Relaxed structures from a DFT study of Pt on Si's site at the perfect screw dislocation in Si (Fd-3m)

They can include metastable forms and reference structures, such as a clean host or a free molecule. Learned potentials proposed many of the starting structures, and made any amorphous part.

The defect in the dipole's cell (PtSi575), relaxed in r2SCAN:
576
Lattice="20.3435 -18.8596 1.9249 19.8426 18.8596 -1.9245 0 0 15.3992" pbc="T T T"
Si 28.893 9.812 -0.952
Si 13.283 8.971 -0.698
Si 26.662 9.063 -0.731
Si 13.279 6.614 -0.631
Si 15.503 9.774 -0.555
Si 24.412 13.007 -0.572
Si 17.765 5.877 -0.463
Si 24.445 5.92 -0.532
Si 19.984 6.682 -0.452
Si 19.974 9.039 -0.493
Si 22.196 9.843 -0.534
Si 15.501 12.132 -0.521
Si 22.188 12.202 -0.481
Si 17.72 12.934 -0.443
Si 17.794 3.522 -0.324
Si 17.695 15.289 -0.309
Si 19.907 16.104 -0.286
Si 13.57 -0.452 0.047
Si 32.267 0.331 0.034
Si 15.736 0.364 -0.032
Si 39.042 0.385 0.017
Si 19.838 18.456 -0.037
Si 5.591 0.442 0.084
Si 24.654 -3.504 0.386
Si 13.504 -2.811 0.359
Si 28.935 0.453 0.428
Si 5.485 2.787 0.36
Si 34.526 3.477 0.408
Si 26.88 -2.701 0.528
Si 11.319 -3.701 0.645
Si 32.301 2.674 0.568
Si 7.717 3.512 0.607
Si 11.307 -6.021 0.721
Si 7.711 5.888 0.7
Si 29.15 -6.649 0.824
Si 30.021 6.666 0.852
Si 30.022 9.026 0.926
Si 9.056 -6.688 1.046
Si 9.926 6.659 1.043
Si 9.926 9.025 0.96
Si 31.352 -5.84 1.143
Si 31.331 -3.434 1.208
Si 27.775 3.625 1.228
Si 27.779 5.962 1.153
Si 12.156 9.785 1.172
Si 25.548 9.845 1.238
Si 12.204 2.679 1.347
Si 14.41 5.845 1.339
Si 25.545 12.211 1.303
Si 6.761 -2.665 1.381
Si 16.633 6.646 1.436
Si 23.328 6.704 1.402
Si 16.626 9.003 1.386
Si 23.32 9.062 1.373
Si 18.847 9.806 1.431
Si 14.377 12.92 1.389
Si 4.542 -3.489 1.504
Si 33.576 -2.785 1.534
Si 25.577 2.78 1.523
Si 14.426 3.487 1.488
Si 21.107 5.902 1.48
Si 18.837 12.162 1.476
Si 21.055 12.967 1.467
Si 10.284 -0.549 1.604
Si 18.919 2.736 1.634
Si 21.132 3.546 1.61
Si 21.025 15.321 1.609
Si 25.552 0.423 1.83
Si 23.372 -0.386 1.903
Si 33.479 -0.44 1.88
Si 2.188 0.415 1.912
Si 12.404 0.355 1.881
Si 18.993 0.385 1.898
Si 35.704 0.369 1.938
Si 16.785 -0.43 1.95
Si 6.672 -0.339 2.03
Si 19.151 -16.122 2.189
Si 21.364 -15.307 2.207
Si 21.284 -3.538 2.202
Si 16.833 -2.783 2.182
Si 23.498 -2.726 2.246
Si 21.346 -12.951 2.335
Si 19.092 -6.699 2.336
Si 21.311 -5.893 2.344
Si 14.62 -3.588 2.289
Si 35.658 2.712 2.282
Si 4.358 3.574 2.286
Si 16.883 -12.218 2.38
Si 23.566 -12.147 2.407
Si 16.877 -9.859 2.426
Si 23.567 -9.789 2.438
Si 19.099 -9.056 2.381
Si 14.632 -5.943 2.42
Si 14.658 -13.019 2.474
Si 25.794 -6.625 2.508
Si 10.153 -2.773 2.513
Si 12.415 -9.092 2.626
Si 25.787 -8.981 2.573
Si 12.417 -6.742 2.632
Si 28.05 -3.49 2.574
Si 31.156 3.507 2.592
Si 28.031 -5.858 2.694
Si 8.812 2.869 2.654
Si 31.155 5.866 2.715
Si 8.707 0.563 2.932
Si 28.817 0.578 2.91
Si 28.894 9.827 2.904
Si 7.934 -5.868 3.038
Si 11.059 5.852 3.036
Si 32.499 -6.714 3.077
Si 28.91 2.885 3.11
Si 26.67 6.697 3.141
Si 13.276 9.005 3.147
Si 26.667 9.059 3.136
Si 7.944 -3.498 3.157
Si 30.256 -2.747 3.2
Si 11.061 3.485 3.179
Si 13.283 6.64 3.218
Si 24.444 5.926 3.323
Si 15.503 9.783 3.294
Si 22.193 9.837 3.313
Si 15.495 12.14 3.326
Si 24.408 12.997 3.267
Si 34.707 -3.585 3.448
Si 24.463 3.571 3.447
Si 17.758 5.87 3.384
Si 19.979 6.677 3.394
Si 19.971 9.033 3.354
Si 22.186 12.195 3.366
Si 17.715 12.941 3.408
Si 3.392 -2.72 3.487
Si 15.565 2.7 3.47
Si 17.782 3.513 3.521
Si 17.69 15.297 3.544
Si 36.921 -2.782 3.556
Si 22.251 2.765 3.555
Si 19.902 16.107 3.569
Si 26.771 -0.338 3.74
Si 3.235 -0.379 3.826
Si 20.113 -0.402 3.847
Si 36.874 -0.43 3.808
Si 15.608 0.357 3.825
Si 22.307 0.414 3.813
Si 39.079 0.385 3.849
Si 19.828 18.456 3.844
Si 13.382 -0.458 3.928
Si 5.401 0.435 3.902
Si 32.507 0.367 3.915
Si 22.491 -16.095 4.105
Si 18.033 -15.341 4.15
Si 17.954 -3.567 4.122
Si 20.166 -2.753 4.097
Si 24.64 -3.487 4.235
Si 13.49 -2.802 4.207
Si 30.395 -0.55 4.186
Si 5.47 2.794 4.211
Si 18.009 -12.985 4.283
Si 24.687 -12.932 4.335
Si 20.229 -12.179 4.27
Si 20.223 -9.821 4.308
Si 22.445 -9.017 4.348
Si 15.758 -6.723 4.333
Si 22.44 -6.658 4.294
Si 17.976 -5.922 4.255
Si 34.522 3.494 4.268
Si 13.543 -12.234 4.446
Si 15.76 -9.08 4.367
Si 24.663 -5.85 4.388
Si 26.86 -2.669 4.353
Si 32.301 2.692 4.419
Si 26.91 -12.15 4.503
Si 13.542 -9.882 4.507
Si 26.911 -9.795 4.514
Si 11.258 -3.526 4.459
Si 7.656 3.684 4.494
Si 11.266 -5.901 4.557
Si 7.669 6.003 4.566
Si 29.149 -6.685 4.682
Si 30.019 6.663 4.702
Si 29.14 -9.043 4.758
Si 9.929 9.023 4.814
Si 30.021 9.023 4.773
Si 9.05 -6.669 4.905
Si 9.922 6.666 4.889
Si 31.4 -6.017 5.002
Si 27.8 5.902 5.039
Si 31.413 -3.697 5.064
Si 27.802 3.537 5.136
Si 12.161 9.768 5.054
Si 25.535 9.864 5.084
Si 6.769 -2.697 5.203
Si 12.214 2.651 5.225
Si 14.408 5.838 5.186
Si 16.625 9.002 5.235
Si 23.315 9.064 5.223
Si 25.532 12.22 5.153
Si 4.547 -3.505 5.343
Si 14.434 3.474 5.341
Si 21.1 5.905 5.328
Si 16.632 6.643 5.286
Si 23.319 6.707 5.253
Si 18.849 9.806 5.28
Si 18.839 12.164 5.324
Si 14.382 12.911 5.251
Si 21.061 12.971 5.316
Si 33.596 -2.81 5.382
Si 25.578 2.788 5.38
Si 8.686 0.531 5.455
Si 18.91 2.737 5.479
Si 21.122 3.55 5.456
Si 21.033 15.328 5.458
Si 33.665 -0.456 5.736
Si 6.565 -0.373 5.737
Si 18.974 0.385 5.72
Si 25.67 0.442 5.663
Si 16.783 -0.433 5.752
Si 23.452 -0.373 5.756
Si 2.192 0.413 5.814
Si 35.828 0.362 5.793
Si 12.302 0.325 5.875
Si 19.165 -16.124 6.035
Si 16.826 -2.783 6.022
Si 21.376 -15.315 6.054
Si 14.616 -3.592 6.133
Si 21.289 -3.53 6.056
Si 23.503 -2.716 6.104
Si 35.676 2.703 6.122
Si 4.356 3.572 6.143
Si 21.354 -12.959 6.184
Si 16.886 -12.209 6.232
Si 19.101 -9.049 6.234
Si 19.094 -6.693 6.19
Si 21.313 -5.886 6.196
Si 14.665 -13.01 6.335
Si 23.572 -12.156 6.258
Si 16.88 -9.852 6.279
Si 23.565 -9.8 6.287
Si 14.633 -5.946 6.261
Si 25.792 -9.018 6.416
Si 12.409 -6.729 6.435
Si 25.785 -6.656 6.351
Si 28.006 -3.509 6.392
Si 8.82 2.755 6.362
Si 12.409 -9.085 6.45
Si 28.01 -5.874 6.535
Si 10.163 -2.882 6.506
Si 31.123 3.487 6.453
Si 31.137 5.855 6.565
Si 30.362 -0.59 6.679
Si 10.267 -0.576 6.781
Si 28.891 9.819 6.751
Si 7.918 -5.863 6.897
Si 30.256 -2.9 6.908
Si 11.042 5.847 6.882
Si 32.508 -6.742 6.983
Si 7.915 -3.498 7.036
Si 11.029 3.479 7.002
Si 26.651 6.734 6.964
Si 13.283 8.968 7.004
Si 26.656 9.079 6.971
Si 28.909 2.766 7.065
Si 13.279 6.612 7.07
Si 15.503 9.774 7.147
Si 24.413 13.003 7.127
Si 17.765 5.877 7.236
Si 24.438 5.929 7.169
Si 19.985 6.681 7.248
Si 19.974 9.038 7.207
Si 22.197 9.842 7.166
Si 15.5 12.132 7.182
Si 22.188 12.201 7.218
Si 34.709 -3.594 7.306
Si 3.409 -2.722 7.331
Si 15.583 2.709 7.329
Si 24.449 3.575 7.297
Si 17.718 12.935 7.26
Si 36.917 -2.785 7.417
Si 22.238 2.768 7.399
Si 17.795 3.523 7.377
Si 17.692 15.29 7.396
Si 19.904 16.104 7.418
Si 32.388 0.315 7.6
Si 22.279 0.415 7.629
Si 13.574 -0.45 7.747
Si 3.36 -0.379 7.692
Si 20.076 -0.402 7.68
Si 26.648 -0.378 7.694
Si 36.869 -0.437 7.705
Si 15.74 0.366 7.668
Si 39.056 0.384 7.724
Si 19.827 18.455 7.68
Si 5.587 0.439 7.787
Si 20.154 -2.753 7.944
Si 28.761 0.542 7.947
Si 22.487 -16.093 7.968
Si 18.042 -15.338 7.994
Si 17.943 -3.563 7.969
Si 18.015 -12.984 8.13
Si 20.232 -12.18 8.116
Si 22.436 -6.665 8.144
Si 17.967 -5.92 8.105
Si 24.639 -3.508 8.084
Si 13.506 -2.809 8.059
Si 5.483 2.784 8.062
Si 34.522 3.47 8.101
Si 24.688 -12.932 8.195
Si 20.223 -9.824 8.157
Si 15.753 -9.08 8.219
Si 22.444 -9.021 8.196
Si 15.747 -6.723 8.184
Si 24.658 -5.866 8.234
Si 26.857 -2.703 8.22
Si 32.304 2.645 8.227
Si 13.526 -12.227 8.297
Si 11.32 -3.699 8.345
Si 7.715 3.508 8.308
Si 26.903 -12.133 8.402
Si 13.525 -9.863 8.354
Si 26.906 -9.783 8.391
Si 11.308 -6.018 8.421
Si 7.709 5.883 8.402
Si 29.143 -6.68 8.527
Si 29.142 -9.041 8.609
Si 30.016 6.67 8.555
Si 30.023 9.03 8.626
Si 9.056 -6.683 8.748
Si 9.925 6.653 8.746
Si 9.924 9.017 8.665
Si 31.366 -5.932 8.858
Si 31.363 -3.573 8.925
Si 27.753 3.682 8.942
Si 27.765 6.001 8.87
Si 12.159 9.762 8.886
Si 25.548 9.848 8.946
Si 12.205 2.68 9.047
Si 14.41 5.847 9.042
Si 25.545 12.213 9.006
Si 6.761 -2.666 9.082
Si 16.634 6.646 9.137
Si 23.327 6.706 9.108
Si 16.626 9.003 9.088
Si 23.32 9.064 9.075
Si 18.847 9.805 9.132
Si 14.374 12.916 9.095
Si 4.542 -3.491 9.204
Si 33.577 -2.808 9.228
Si 25.567 2.793 9.223
Si 14.427 3.488 9.189
Si 21.107 5.903 9.182
Si 18.837 12.161 9.177
Si 21.056 12.966 9.168
Si 10.286 -0.548 9.303
Si 18.92 2.736 9.337
Si 21.132 3.547 9.316
Si 21.024 15.321 9.311
Si 33.462 -0.465 9.544
Si 25.489 0.435 9.529
Si 23.329 -0.382 9.608
Si 2.18 0.413 9.622
Si 12.406 0.355 9.581
Si 18.995 0.386 9.605
Si 35.684 0.353 9.631
Si 16.786 -0.429 9.654
Si 6.672 -0.34 9.732
Si 19.156 -16.124 9.89
Si 21.366 -15.308 9.908
Si 21.277 -3.54 9.902
Si 16.834 -2.782 9.884
Si 23.485 -2.723 9.943
Si 21.346 -12.953 10.036
Si 19.089 -6.7 10.037
Si 21.307 -5.894 10.045
Si 14.621 -3.587 9.989
Si 35.651 2.699 9.975
Si 4.357 3.573 9.988
Si 16.881 -12.22 10.078
Si 23.564 -12.151 10.108
Si 16.876 -9.862 10.126
Si 23.563 -9.795 10.138
Si 19.098 -9.057 10.082
Si 14.633 -5.942 10.121
Si 14.658 -13.026 10.171
Si 25.784 -6.638 10.204
Si 10.154 -2.772 10.213
Si 12.415 -9.089 10.327
Si 25.781 -8.991 10.272
Si 12.418 -6.74 10.332
Si 28.025 -3.518 10.254
Si 31.156 3.477 10.266
Si 28.017 -5.878 10.387
Si 28.795 0.544 10.432
Si 8.812 2.868 10.355
Si 31.154 5.843 10.403
Si 8.708 0.562 10.632
Si 28.895 9.827 10.606
Si 7.935 -5.866 10.74
Si 11.059 5.851 10.739
Si 32.504 -6.746 10.8
Si 30.245 -2.824 10.828
Si 28.912 2.844 10.769
Si 26.667 9.065 10.849
Si 7.946 -3.497 10.858
Si 11.061 3.484 10.88
Si 13.284 6.637 10.926
Si 26.671 6.705 10.862
Si 13.277 9 10.861
Si 24.446 5.927 11.029
Si 15.504 9.782 10.996
Si 22.193 9.836 11.015
Si 15.495 12.139 11.03
Si 24.409 12.997 10.969
Si 17.758 5.869 11.085
Si 19.979 6.676 11.096
Si 19.971 9.033 11.055
Si 22.187 12.194 11.066
Si 17.714 12.941 11.109
Si 34.698 -3.586 11.154
Si 3.392 -2.721 11.188
Si 15.566 2.7 11.172
Si 17.783 3.513 11.223
Si 24.467 3.572 11.155
Si 17.686 15.298 11.246
Si 36.91 -2.783 11.262
Si 22.255 2.765 11.262
Si 19.899 16.107 11.27
Si 26.773 -0.334 11.384
Si 3.237 -0.38 11.53
Si 36.819 -0.434 11.529
Si 15.609 0.357 11.528
Si 22.31 0.416 11.535
Si 19.82 18.457 11.542
Si 13.383 -0.458 11.63
Si 20.115 -0.401 11.56
Si 32.418 0.32 11.579
Si 5.402 0.436 11.604
Si 39.042 0.38 11.564
Si 30.301 -0.648 11.727
Si 22.489 -16.096 11.808
Si 18.026 -15.348 11.847
Si 17.955 -3.568 11.824
Si 20.167 -2.753 11.8
Si 24.638 -3.485 11.925
Si 13.491 -2.802 11.908
Si 5.471 2.795 11.912
Si 18.006 -12.99 11.982
Si 24.686 -12.932 12.036
Si 20.226 -12.181 11.97
Si 20.221 -9.823 12.009
Si 22.444 -9.017 12.048
Si 15.757 -6.726 12.033
Si 22.44 -6.657 11.994
Si 17.975 -5.923 11.956
Si 26.853 -2.657 12.027
Si 34.509 3.476 11.959
Si 13.539 -12.243 12.141
Si 15.758 -9.083 12.067
Si 24.663 -5.846 12.085
Si 32.289 2.66 12.101
Si 26.909 -12.151 12.205
Si 13.54 -9.889 12.205
Si 26.909 -9.795 12.214
Si 11.259 -3.525 12.159
Si 7.656 3.686 12.194
Si 11.267 -5.9 12.257
Si 7.67 6.005 12.267
Si 29.142 -6.684 12.381
Si 30.026 6.647 12.395
Si 29.137 -9.043 12.459
Si 9.929 9.03 12.515
Si 30.022 9.012 12.469
Si 9.051 -6.668 12.606
Si 9.922 6.67 12.591
Si 31.389 -6.018 12.71
Si 31.384 -3.694 12.744
Si 27.818 5.861 12.736
Si 27.836 3.477 12.827
Si 12.156 9.784 12.761
Si 25.535 9.866 12.791
Si 6.77 -2.696 12.902
Si 12.214 2.65 12.925
Si 14.409 5.835 12.889
Si 16.626 9.001 12.935
Si 23.315 9.063 12.925
Si 25.532 12.221 12.858
Si 4.549 -3.505 13.043
Si 14.434 3.471 13.043
Si 21.101 5.905 13.03
Si 16.632 6.642 12.987
Si 23.32 6.706 12.956
Si 18.849 9.806 12.98
Si 18.841 12.163 13.023
Si 14.379 12.917 12.952
Si 21.062 12.971 13.015
Si 33.57 -2.817 13.084
Si 25.599 2.776 13.08
Si 8.688 0.532 13.154
Si 18.912 2.736 13.181
Si 21.125 3.55 13.16
Si 21.036 15.328 13.155
Si 6.569 -0.372 13.436
Si 18.975 0.385 13.429
Si 25.742 0.434 13.363
Si 33.515 -0.474 13.473
Si 16.784 -0.434 13.456
Si 23.501 -0.372 13.464
Si 35.725 0.346 13.52
Si 2.187 0.414 13.513
Si 12.301 0.324 13.575
Si 19.155 -16.127 13.737
Si 16.827 -2.784 13.724
Si 21.37 -15.316 13.754
Si 14.616 -3.593 13.834
Si 21.297 -3.528 13.758
Si 23.516 -2.716 13.804
Si 35.653 2.695 13.823
Si 4.356 3.576 13.842
Si 21.353 -12.957 13.884
Si 16.879 -12.216 13.93
Si 19.099 -9.051 13.934
Si 19.095 -6.694 13.89
Si 21.316 -5.885 13.897
Si 14.658 -13.023 14.03
Si 23.574 -12.15 13.958
Si 16.878 -9.857 13.978
Si 23.571 -9.791 13.987
Si 25.8 -6.631 14.048
Si 14.632 -5.948 13.961
Si 12.409 -9.089 14.148
Si 25.801 -9 14.115
Si 12.409 -6.732 14.134
Si 28.019 -3.446 14.065
Si 8.821 2.755 14.061
Si 31.157 3.487 14.15
Si 28.031 -5.833 14.233
Si 10.163 -2.882 14.206
Pt 30.363 -0.389 14.209
Si 31.147 5.854 14.264
Si 30.252 -2.704 14.526
Si 10.266 -0.577 14.481
Si 7.918 -5.863 14.597
Si 11.042 5.848 14.581
Si 32.499 -6.718 14.692
Si 7.915 -3.498 14.736
Si 28.98 2.684 14.745
Si 11.029 3.48 14.701
Si 26.663 6.71 14.655
Si 34.696 -3.589 15.006
Si 3.411 -2.72 15.029
Si 15.583 2.706 15.029
Si 24.462 3.564 14.994
Si 36.908 -2.784 15.118
Si 22.248 2.764 15.099
Si 22.306 0.411 15.329
Si 3.365 -0.377 15.385
Si 20.094 -0.402 15.381
Si 26.772 -0.378 15.407
Si 36.846 -0.435 15.397
Si 20.16 -2.752 15.644
Si 22.486 -16.091 15.666
Si 18.027 -15.347 15.694
Si 17.947 -3.563 15.669
Si 18.007 -12.991 15.829
Si 20.227 -12.182 15.815
Si 22.442 -6.662 15.843
Si 17.969 -5.919 15.804
Si 24.691 -12.927 15.894
Si 20.223 -9.825 15.856
Si 15.755 -9.079 15.917
Si 22.445 -9.019 15.895
Si 15.749 -6.722 15.883
Si 24.667 -5.861 15.935
Si 13.532 -12.226 15.993
Si 26.906 -12.122 16.101
Si 13.528 -9.863 16.052
Si 26.913 -9.769 16.09
Si 29.148 -9.019 16.308
